Computed values

zinc-blende GaAs (F-43m), P on Ga's site, charge +1, Td symmetry by RPBE at r²SCAN's lattice (remark: the cell may be too small) → P–As separation averaged over 4 neighbours of the defect's phosphorus atom (64-site supercell, single-k-point sampling) 2.432 Å